Computed values

## Ta₂NbCN₂ (Pm), +1.5% shear strain between [100] and [010]
PET-OMat-S (machine-learned potential) results
remark: without LO-TO splitting
ω_max(Γ): 709 cm⁻¹